First-principles data

Within PBE+D3(BJ), ordered AlSe0.75S0.25 (P3m1) is found to have a formation enthalpy of -0.7 eV/atom.

Zr3Ge3N8 (P-6) was studied in PET-OMAD-S+D3(BJ) (machine-learned potential), where its formation enthalpy equals -0.8 eV/atom.